Simulation summary

GGA-PBEsol predicts that Al3 O14 Si2 Ta1 Zn3 (No. 150) has a calculated smallest direct gap of 3.529 eV.

HSE06 hybrid DFT predicts that Al2 Hf5 N3 (No. 166) (+0.5% uniaxial deformation along [112̄0]) has a density of states within about 0.2 eV of the Fermi level of 0.266 states/eV per atom.

HSE06 hybrid DFT gives a nanosheet of Mo1 Nb1 S4 a calculated band gap of 0.00 eV.

PET-OMat-S (machine-learned potential) predicts that Ga2 La1 Ni1 Pt4 (No. 166) has an elastic constant C44 of 36.29 GPa, a Poisson's ratio (Hill average) of 0.379, a longitudinal speed of sound in a polycrystal of 3.664 km/s, a transverse speed of sound in a polycrystal of 1.619 km/s and an elastic Debye temperature of 209.0 K.